atomic N adsorbed on hydroxylated MgO(111), with 13.1 bridging OH per nm², 1.09/nm² coverage; HSE06-D3//r2SCAN+rVV10 (remark: not checked against measurements; at best metastable, as a reacted form is lower in r2SCAN+rVV10); adsorption energy E_ads (negative = exothermic) -0.09 eV; adsorption energy referenced to half a gas-phase N₂ molecule 4.82 eV
CdS (P6₃mc), wurtzite phase, under pure shear stress on the (0001) plane in the [21̄1̄0] direction; r2SCAN; small-strain shear modulus 14.8 GPa